Formula & Case & Method & Remark & Result \\
\hline
In-Ga-Zn oxide (amorphous, 1:1:2 metal atomic ratio) & Ga atom (neighbours O at 1.82, 1.85, 1.85 and 1.89 Å; nearest metal Zn at 2.97 Å), non-defective cell, melt-quench realization 2 & r2SCAN ΔSCF & not checked against measurements; a learned potential made the glass & core-level Ga 2p binding-energy shift (relative to its element's mean in the defect-free film) -0.09 eV \\
gallium(III) arsenide & Hᵢ–N_{As} center, charge +1, atom: Ga with 1 N at 2.07 Å and 3 As at 2.44 to 2.51 Å, 2.1 Å from the defect & PBEsol ΔSCF on r2SCAN geometries & such values missed their lab check, which had only other elements; one k-point can split like atoms by about 0.3 eV & core-level Ga 2p binding-energy shift (relative to the perfect crystal) 0.47 eV \\
a-InGaZnO₄ (low density, 5.24 g/cc) & Ga atom (neighbours O at 1.79, 1.81, 1.85 and 1.86 Å; nearest metal In at 2.88 Å), non-defective cell, melt-quench realization 6 & LAK ΔSCF on r2SCAN geometries & not checked against measurements; a learned potential made the glass & core-level Ga 2p binding-energy shift (relative to its element's mean in the defect-free film) -0.32 eV \\
amorphous Ga-Zn oxide (Ga:Zn = 2:1) & Ga atom (neighbours O at 1.86, 1.90 and 1.99 Å; H at 1.57 Å; nearest metal Ga at 3.06 Å; 1.57 Å from the defect) at an O vacancy holding two H (charge 0; as two H on metals; the missing O was bonded to 3 Ga; nearest metals Ga at 1.6 Å, Ga at 2.2 Å, Ga at 3.1 Å, Zn at 3.2 Å and Ga at 3.3 Å) & HSE06 ΔSCF on r2SCAN geometries & not checked against measurements; a learned potential made the glass & core-level Ga 2p binding-energy shift (relative to its element's mean in the defect-free film) 0.06 eV \\
overlayer of Al₂O₃ on (001)-oriented In₀.₅Ga₀.₅As terminated by cations & Ga atom (bonded to 3 As at 2.37 to 2.42 Å; 3.3 Å from the defect's centre; 3.9 Å into the In0.5Ga0.5As from the interface) at an As vacancy (charge +3; 1.9 Å into the In0.5Ga0.5As from the interface) in a stack & r2SCAN ΔSCF on HSE06 geometries & atoms' shifts narrowly missed their lab check; one small model of the interface; the alloy is an ordered stand-in; includes a wider rearrangement of the stack; a bond of the stack has broken & core-level Ga 2p binding-energy shift (relative to the same atom without the defect) 0.88 eV \\
amorphous Ga₂O₃ (a-Ga₂O₃) & Ga atom (neighbours O at 1.85, 1.89, 1.91 and 2.28 Å; H at 1.59 Å; nearest metal Ga at 2.91 Å; 1.59 Å from the defect) at an O vacancy holding one H (charge +1; as H on metal; the missing O was bonded to 3 Ga; nearest metals Ga at 1.8 Å, Ga at 2.0 Å, Ga at 2.3 Å, Ga at 3.1 Å and Ga at 3.2 Å) & r2SCAN ΔSCF & not checked against measurements; a learned potential made the glass; without the cell's charged background, about 0.2 eV higher per unit of positive charge & core-level Ga 2p binding-energy shift (relative to its element's mean in the defect-free film) -0.32 eV \\
In-Ga-Zn oxide (amorphous, 1:3:6 metal atomic ratio) & Ga atom (neighbours O at 1.82, 1.87, 1.92 and 2.06 Å; H at 1.71 Å; nearest metal Zn at 2.92 Å; 1.71 Å from the defect) at interstitial H (charge -1; as H on metal; nearest metals Ga at 1.7 Å, Zn at 1.8 Å, Ga at 2.2 Å, Ga at 2.6 Å and In at 3.5 Å) & r2SCAN ΔSCF & not checked against measurements; a learned potential made the glass; usually not the lowest form at this charge; without the cell's charged background, about 0.2 eV higher per unit of positive charge & core-level Ga 2p binding-energy shift (relative to its element's mean in the defect-free film) -0.39 eV \\
In-Ga-Zn oxide (amorphous, 3:2:1 metal atomic ratio) & Ga atom (neighbours O at 1.79, 1.84, 1.87 and 1.87 Å; nearest metal Ga at 3.08 Å; 2.82 Å from the defect) at interstitial H (charge +1; as a hydroxyl; nearest metals Ga at 2.4 Å, In at 2.6 Å, Zn at 2.6 Å, Ga at 2.8 Å and In at 3.1 Å) & r2SCAN ΔSCF & not checked against measurements; a learned potential made the glass; without the cell's charged background, about 0.2 eV higher per unit of positive charge & core-level Ga 2p binding-energy shift (relative to its element's mean in the defect-free film) -0.35 eV \\
silicon & Ga_{Si}–As_{Si} center, charge 0, atom: Ga with 3 Si at 2.38 Å and 1 As at 2.49 Å, part of the defect & r2SCAN ΔSCF & such values missed their lab check, which had only other elements; one k-point can split like atoms by about 0.3 eV & core-level Ga 2p binding-energy shift (relative to Ga on Si's site at charge -1) 0.71 eV; initial-state part of the Ga 2p shift (relative to Ga on Si's site at charge -1) 0.62 eV; final-state (screening) part of the Ga 2p shift (relative to Ga on Si's site at charge -1) 0.09 eV \\
gallium zinc oxide (amorphous, 1 Ga per 2 Zn) & Ga atom (neighbours O at 1.86, 1.99, 1.99 and 2.17 Å; H at 1.63 Å; nearest metal Zn at 2.91 Å; 1.63 Å from the defect) at interstitial H (charge -1; as H on metal; nearest metals Ga at 1.6 Å, Zn at 1.8 Å, Zn at 2.8 Å, Ga at 2.9 Å and Ga at 2.9 Å) & r2SCAN ΔSCF & not checked against measurements; a learned potential made the glass; usually not the lowest form at this charge; without the cell's charged background, about 0.2 eV higher per unit of positive charge & core-level Ga 2p binding-energy shift (relative to its element's mean in the defect-free film) -0.01 eV \\
In-Ga-Zn oxide (amorphous, 2:1:2 metal atomic ratio) & Ga atom (neighbours O at 1.83, 1.86, 1.86 and 1.86 Å; nearest metal Zn at 3.02 Å), non-defective cell, melt-quench realization 2 & HSE06 ΔSCF on r2SCAN geometries & not checked against measurements; a learned potential made the glass & core-level Ga 2p binding-energy shift (relative to its element's mean in the defect-free film) -0.02 eV \\
In-Ga-Zn oxide (amorphous, 4:1:1 metal atomic ratio) & Ga atom (neighbours O at 1.89, 1.96, 1.96 and 1.99 Å; H at 1.62 Å; nearest metal In at 3.21 Å; 1.62 Å from the defect) at an O vacancy holding two H (charge 0; as two H on metals; the missing O was bonded to 3 In and 1 Ga; nearest metals In at 2.2 Å, In at 2.2 Å, In at 2.2 Å, Ga at 2.3 Å and In at 3.1 Å) & r2SCAN ΔSCF & not checked against measurements; a learned potential made the glass & core-level Ga 2p binding-energy shift (relative to its element's mean in the defect-free film) -0.32 eV \\